DFT results

ZrV2Se4 [Cm] by r2SCAN => mean on site force constant (Zr) 167 N/m, mean on site force constant (V) 116 N/m, mean on site force constant (Se) 131 N/m
CdTe [No. 181] by r²SCAN+rVV10 => rms displacement along one axis at 298 K (Cd) 0.165 Å, rms displacement along one axis at 298 K (Te) 0.126 Å